Computed values

| crystal | method | remark | sample-to-sample spread (σ) of the diffusion activation energy Ea, q = +1, over 100–400 °C [eV] |
|---|---|---|---|
| H in an interstitial position in amorphous In-Ga-Sn-Zn oxide (In:Ga:Sn:Zn = 2:1:1:2) | HSE06 (relaxed in HSE06) + transition-state theory with r2SCAN prefactors | a learned potential made the glass; the activation energy is too high, to judge by measurements on In-Ga-Zn oxides | 0.21 |